Calculated properties

With PBEsol, we obtain for W at the (21-31) twin GB in Ru (hcp) (solute concentration per unit boundary area: 1.07 nm⁻²) (remark: the same calculation in r2SCAN missed its lab check) a segregation energy at the most favorable segregation site, referenced to the lowest-energy bulk Ru site (negative means segregation is favorable) of -0.27 eV.